r2SCAN+rVV10 gives the TiN/o-Hf0.5Zr0.5O2/TiN stack in short circuit ((001)-oriented Pca2_1 film, Ti-terminated (111) electrodes) (8 cation planes thick, ordered alloy, rock-salt TiN strained to fit the film, abrupt single-domain model, polarization counted from cubic fluorite, with Pt in place of the metal of the electrode's first plane at its top interface, polarized toward the top interface) (remark: the same calculation in HSE06 missed its lab check; an electrode reconstructed) an electron injection barrier at the electrode from which the polarization points away of 1.13 eV, an electron Schottky barrier height with polarization pointing toward the interface of 2.84 eV, a p-type Schottky barrier with polarisation pointing away from the interface of 3.52 eV and a Schottky barrier for holes Φ_Bp (P toward the contact) of 1.82 eV.

LDA on r2SCAN+rVV10 geometries predicts that a shorted FeCAP made of (001)-oriented Pca21 Hf0.5Zr0.5O2 and W(110) electrodes (8 cation planes thick, ordered alloy, bcc W strained to fit the film, abrupt single-domain model, polarization counted from cubic fluorite, with Ta in place of the metal of the electrode's first plane at its top interface, polarized away from the top interface) (remark: the same calculation in HSE06 missed its lab check) has an electron injection barrier at the electrode from which the polarization points away of 1.10 eV, an electron Schottky barrier height with polarization pointing toward the interface of 1.68 eV, a p-type Schottky barrier with polarisation pointing away from the interface of 2.91 eV and a Schottky barrier for holes Φ_Bp (P toward the contact) of 2.33 eV.